Computed values

| formula | system | functional | remark | Hf 4f binding-energy shift from gaseous HfF₄ (Fermi-level reference for the solid, vacuum-level reference for the gas) [eV] |
|---|---|---|---|---|
| m-phase HfO₂(001) film between TiN(111) contacts | Hf atom (bonded to 4 O at 2.02 to 2.34 Å and 1 Ti at 2.87 Å; 2.6 Å into the monoclinic HfO2(001) from the electrode's outer plane) in a stack | r2SCAN ΔSCF | atoms' shifts narrowly missed their lab check; one small model of the interface; a final state screened by an electron from the metal, up to 1 eV under the poorly screened one; the oxide's binding energies are probably too high | -9.72 |
| monoclinic HfO2(010) between W(110) electrodes with 5.6 more O per nm² | Hf atom (bonded to 6 O at 1.98 to 2.38 Å; 3.5 Å from the defect's centre; 3.0 Å into the monoclinic HfO2(010) from the electrode's outer plane) at Cl on O's site (2.1 Å into the monoclinic HfO2(010) from the electrode's outer plane) in a stack | PBEsol ΔSCF on r2SCAN geometries | atoms' shifts narrowly missed their lab check; one small model of the interface; includes a wider rearrangement of the stack; atoms move off their sites; a final state screened by an electron from the metal, up to 1 eV under the poorly screened one; the oxide's binding energies are probably too high | -8.57 |
| TiN(111)–orthorhombic Hf₀.₅Zr₀.₅O₂–TiN(111) sandwich structure with its oxygen content raised by 5.6 atoms/nm² | Hf atom (bonded to 7 O at 2.05 to 2.82 Å; 3.0 Å into the orthorhombic Hf0.5Zr0.5O2 from the electrode's outer plane that the polarization points towards) in a stack | r2SCAN ΔSCF | atoms' shifts narrowly missed their lab check; one small model of the interface; the oxide has a head-to-head domain wall; a final state screened by an electron from the metal, up to 1 eV under the poorly screened one; the oxide's binding energies are probably too high | -8.40 |
| monoclinic HfO2(010) between Pt(111) electrodes | Hf atom (bonded to 7 O at 2.06 to 2.29 Å; 5.1 Å into the monoclinic HfO2(010) from the electrode's outer plane) in a stack | PBEsol ΔSCF on r2SCAN geometries | atoms' shifts narrowly missed their lab check; one small model of the interface; the oxide's binding energies are probably too high | -8.59 |
| monoclinic HfO2(010) between Mo(110) electrodes with 5.6 more O per nm² | mean line of the regular Hf atoms 3 to 5.5 Å from the metal in the monoclinic HfO2(010) in a stack | LAK ΔSCF on r2SCAN geometries | one small model of the interface; the oxide's binding energies are probably too high | -8.21 |
| amorphous HfO2 between Ru(0001) electrodes | Hf atom (bonded to 6 O at 2.01 to 2.36 Å and 1 Ru at 2.86 Å; 2.7 Å into the amorphous HfO2 from the electrode's outer plane) in a stack | r2SCAN ΔSCF | atoms' shifts narrowly missed their lab check; one small model of the interface; the stack has a lower, rebuilt form; the oxide's binding energies are probably too high | -9.24 |
| TaC(001)/m-HfO₂(001)/TaC(001) MIM structure | Hf atom (bonded to 5 O at 2.06 to 2.45 Å and 1 C at 2.20 Å; 2.3 Å into the monoclinic HfO2(001) from the electrode's outer plane) in a stack | r2SCAN ΔSCF | atoms' shifts narrowly missed their lab check; one small model of the interface; a final state screened by an electron from the metal, up to 1 eV under the poorly screened one; the oxide's binding energies are probably too high | -8.84 |